DFT results

Calculations on orthorhombic V₂MoO₈ (Cmm2, No. 35) ((010) in-plane biaxial strain of -1%) with GW (G0W0@r2SCAN) yield a calculated minimum vertical band gap of 2.462 eV. Calculations on WTe2 (P-6m2) with HSEsol yield a calculated minimum vertical band gap of 1.431 eV. With rVV10, we obtain for CO2 (Pa-3) (at 8 GPa) a calculated minimum vertical band gap of 7.045 eV. Calculations on tetragonal Li₂SrAsP (I4mm, No. 107) with HSE06 hybrid DFT yield a calculated minimum vertical band gap of 1.206 eV.